Computed values

| formula | symmetry | theory | states at the Fermi level per eV per atom of its element (Nb 4d) | states at the Fermi level per eV per atom of its element (Mn 3d) | states at the Fermi level per eV per atom of its element (Ga 4s) | states at the Fermi level per eV per atom of its element (Ga 4p) |
|---|---|---|---|---|---|---|
| Nb3Mn8Ga | #160 | DFT (r2SCAN) | 0.79 | 0.60 | 0.035 | 0.20 |